Simulation summary

PET-OMAD-S (machine-learned potential) gives hexagonal GaS in P6₃mc, #186 (remark: doubtful: it includes the strain energy of another functional's geometry) a formation enthalpy of -0.66 eV per atom. As measured, GaS (P63/mmc) has a formation enthalpy of -50 kcal/mol (298 K). PET-OMAD-S (machine-learned potential) predicts that rhombohedral AuAgCd₆ in R3̄m, #166 has a formation enthalpy of -0.05 eV per atom.